α-gallium(III) nitride, O_N-Fe_Ga pair, charge 0, spin 2, about Cs symmetry, nucleus: Ga with 4 N at 1.90 to 1.96 Å, 3.28 Å from the atom with the most spin by HSE06 (remark: the isotropic part lacks core polarization) → smallest-magnitude principal value of the ⁶⁹Ga hyperfine tensor -2.59 MHz, ⁶⁹Ga A-tensor eigenvalue of intermediate magnitude -4.11 MHz, gallium-69 hyperfine parameter along the principal axis of strongest coupling -4.15 MHz
β-Ga2O3 (C2/m), Be on Ga's site, charge 0, spin 1/2, on the Ga site with 4 O at a mean 1.84 Å, about Cs symmetry, nucleus: Ga with 4 O at 1.83 to 1.87 Å, 3.36 Å from the atom with the most spin, mean of 2 alike by HSE06 (remark: the isotropic part lacks core polarization) → smallest-magnitude principal value of the ⁶⁹Ga hyperfine tensor -1.99 MHz, ⁶⁹Ga A-tensor eigenvalue of intermediate magnitude -3.18 MHz, gallium-69 hyperfine parameter along the principal axis of strongest coupling -3.32 MHz